Calculated properties

Formula & Theory & Interface separation energy [J/m^2] & Shortest interatomic distance across the interface [Å] & Φ(ScAl3) − Φ(Co) [eV] \\
\hline
cubic ScAl3(100) on hexagonal Co(10-10) & r²SCAN+rVV10 & 3.66 & 2.28 & -0.46 \\